Calculated properties

HSE06+D3(BJ) gives SiCl2 (Pnma) a calculated widest gap near the Fermi level of 2.807 eV and a calculated gap between filled and empty levels of 2.807 eV.
DFT (PBEsol) gives the rhombohedral In$_3$Se$_2$(10-11) surface (R-3m, rhombohedral) (7.0 Å thick film) a density of states within about 0.2 eV of the Fermi level of 0.457 states/eV per atom.
r²SCAN+D3(BJ) gives a neutral hafnium vacancy in trigonal HfZrTiTe$_6$ (P3m1, trigonal) (supercell size: 36 atoms, reference: pure elements) a formation energy of 5.0 eV.
DFT (r2SCAN) gives BaCa2Mg (P4/mmm) a lattice constant a of 3.993 Å and a lattice constant c of 10.63 Å.
DFT (PBEsol) gives rhombohedral TaNb$_2$C$_2$ (R-3m, rhombohedral) an elastic constant C33 of 458.1 GPa, an elastic constant C44 of 117.8 GPa, a Poisson's ratio (Hill average) of 0.274, a longitudinal speed of sound in a polycrystal of 6.655 km/s, a transverse speed of sound in a polycrystal of 3.715 km/s and an elastic Debye temperature of 528.6 K.
vdW-DF3-opt1 predicts that the (0 1 0) face of orthorhombic Cu2ZnGeS2Se2 (#31) (13.2 Å thick layer) has an ionization potential of 5.1 eV.
DFT (PBEsol) predicts that W2Rh9Zn (P4/mmm) has a density of states within about 0.4 eV of the Fermi level of 0.765 states/eV per atom, a shear modulus (Hill average) of 149.9 GPa, a Young's modulus (Hill average) of 381.6 GPa, an elastic constant C11 of 442.0 GPa, an elastic constant C12 of 202.3 GPa and an elastic constant C13 of 207.9 GPa.
SCAN+rVV10 predicts that a neutral copper-on-iridium antisite in cubic NbIrCu$_4$ (F-43m, cubic) (calculated in a cell of 24 atoms) has a density of states within about 0.4 eV of the Fermi level of 0.408 states/eV per atom.
DFT (r2SCAN) predicts that the (11-20) surface of LaLuO3 (P3m1) (5.6 Å film) has an ionization potential of 4.1 eV.
r²SCAN-L gives a neutral Ca vacancy in CaAsP2 (P-1) (32-atom cell) a calculated gap between filled and empty levels of 0.000 eV.
DFT (PBEsol) gives Cs substituting for K (next to 7 K and 4 P) in K5AuP2 (P63/mmc) (1 in 30) a substitution energy of 0.0 eV.
r²SCAN+rVV10 predicts that a tin atom occupying a silicon lattice site in tetragonal LaMn$_2$BSi$_2$ (P4/mmm, tetragonal) (1-in-8 replacement) has a density of states within about 0.4 eV of the Fermi level of 0.353 states/eV per atom, a spin polarisation near the Fermi level of -13.76 %, a net spin moment of the cell of 21.49 μB and a largest spin moment on one atom of 2.857 μB.
DFT (PBEsol) predicts that orthorhombic ordered Mg$_{0.5}$Hg$_{0.5}$SiAs$_2$ (Ama2, orthorhombic) has a volume of 24 Å³/atom.
hybrid DFT (HSE06) gives the monoclinic V$_5$Al$_2$(100) surface (C2/m, monoclinic) (9.1 Å thick film) a work function of 3.9 eV.
hybrid DFT (HSE06) gives hexagonal TiSe (P-6m2, hexagonal) a density of states within about 0.4 eV of the Fermi level of 0.168 states/eV per atom.
PBEsol+DMFT gives a palladium atom occupying an iron lattice site in rhombohedral BiFeO$_3$ (1-in-6 replacement) a largest lasting moment of a d shell in the paramagnet of 4.685 μB and a largest instantaneous moment of a d shell of 4.714 μB.